Computed values

When the (110) surface plane of Te$_4$Ti (P4/mcc, tetragonal) (top layer Te, then Te and Ti) is calculated with r2SCAN+rVV10, the work function is 4.48 eV.